O dangling bond (backed by three Hf) with F in place of the O near the interface of amorphous HfO2 on monolayer MoS2, d_int = 1.5 Å (in a-HfO2, from interface #2)
functional: r2SCAN+rVV10
remark: one site in one model; shallow levels aren't counted
charge state stable throughout the bandgap of single-layer MoS2: 0.00 e

tungsten carbide in No. 187, WC prototype, fully relaxed shear in the (11-22)[11-2-3] slip system
functional: DFT (PBEsol)
shear component of the Cauchy stress at an imposed shear strain of 21%: 51.8 GPa
shear component of the Cauchy stress at an imposed shear strain of 24.5%: 55.9 GPa
shear component of the Cauchy stress at an imposed shear strain of 28%: 58.0 GPa
shear component of the Cauchy stress at an imposed shear strain of 31.5%: 57.5 GPa
shear component of the Cauchy stress at an imposed shear strain of 35%: 49.4 GPa

amorphous In-Ga-Zn-O (In:Ga:Zn = 2:3:1), In atom (neighbours O at 2.08, 2.08, 2.12, 2.16 and 2.23 Å; nearest metal Ga at 3.08 Å; 2.07 Å from the defect) at an O vacancy (charge +2; the missing O was bonded to 2 In and 1 Ga; nearest metals In at 2.1 Å, In at 2.4 Å, Ga at 2.8 Å, Ga at 3.1 Å and Zn at 3.3 Å)
functional: DFT (r2SCAN)
remark: such values missed their lab check, which had only other elements; a learned potential made the glass; includes a lasting rearrangement of the glass; the sign means little, as η is near 1
¹¹⁵In nuclear quadrupole coupling constant (C_Q): 201 MHz
EFG asymmetry parameter η: 0.93

clean (-111) face of HfO2 in the monoclinic phase, surface Hf atom (bonded to 6 O, and to O of the adsorbate; 1.4 Å below the adsorbate-free surface's top heavy atom; one of 2 alike) beside reacted EtCOOH (split into C3H5O2 (on Hf) and H (on O)), adsorbed at a surface density of 0.76 × 10¹⁴ per cm²
functional: HSE06 ΔSCF on r2SCAN+rVV10 geometries
remark: its lab check passed, but had no case like this; other products may be lower; less sure for a transition metal in a compound
Hf 4f7/2 chemical shift referenced to the substrate's own Hf 4f7/2 line: 0.01 eV

Ru(0001), with a quarter layer of O in hcp hollows (2×2), C atom (bonded to 3 H and N; C-N 1.47 Å; one of 3 alike) of intact adsorbed SiH2(NMe2)2, coverage 0.99 per nm²
functional: r2SCAN on r2SCAN+rVV10 geometries
remark: at best metastable, as a reacted form is lower; a bond of the surface opens
net Bader charge of the carbon atom in the ground state: 0.33 e
net Bader charge of the core-ionized carbon atom, core-hole charge included: -0.80 e
core-hole-induced increase in the adsorbate's Bader electron count (overestimates CT): 0.45
initial-state C 1s CLS range over like atoms (max − min): 0.32 eV

gaseous In(hmds), name: (bis(trimethylsilyl)amido)indium
functional: G0W0@ωB97X-D3(BJ)//ωB97X-D3(BJ)
remark: not checked against measurements
negative of the energy of occupied level 14 relative to vacuum, counted from the highest, degenerate levels grouped: 21.8 eV
negative of the energy of occupied level 15 relative to vacuum, counted from the highest, degenerate levels grouped: 22.1 eV
negative of the energy of occupied level 16 relative to vacuum, counted from the highest, degenerate levels grouped: 22.8 eV
negative of the energy of occupied level 17 relative to vacuum, counted from the highest, degenerate levels grouped: 23.5 eV
negative of the energy of occupied level 18 relative to vacuum, counted from the highest, degenerate levels grouped: 24.0 eV
negative of the energy of occupied level 19 relative to vacuum, counted from the highest, degenerate levels grouped: 24.6 eV

amorphous Ga-Zn oxide (Ga:Zn = 5:1), O atom (neighbours Ga at 1.83 Å (which has 4 O), Ga at 1.87 Å (5 O), Zn at 2.07 Å (5 O)), defect-free, quenched sample 2, 1 eV broadening, energy scale calibrated to ZnO's measured peak
functional: r2SCAN with half a core hole
remark: not checked against measurements; a learned potential made the glass
O K-edge XAS peak cross-section (1st of 2 peaks): 0.99 Mb
σ_abs at O K-edge peak 2 of 2: 1.57 Mb

O(2×1)/W(110) with threefold-hollow adsorption at θ_O = 0.5, Hf atom (in C6H18HfN3; bonded to 3 N, and to 2 O of the surface) of the adsorbed product of the step Hf(NMe2)4 → Hf(NMe2)3* + NMe2*, adsorbed at a surface density of 0.88 × 10¹⁴ per cm²
functional: r2SCAN+rVV10
remark: the product may have lower forms
shortest Hf-N bond distance: 2.04 Å
largest bonded Hf–N distance: 2.17 Å
smallest r(Hf–O) to a substrate atom: 2.07 Å
Hf-O bond length to surface (max): 2.22 Å
height h above the top non-H atom of the adsorbate-free slab: 1.7 Å